Computed values

ordered Hf$_{0.25}$Zr$_{0.5}$Ti$_{0.25}$O$_2$ (I$\bar{4}$2m, #121) by PBE (remark: doubtful: it includes the strain energy of another functional's geometry) → energy of mixing from Zr3TiO8 and Hf3TiO8 in the I-42m structure -1.272 meV/atom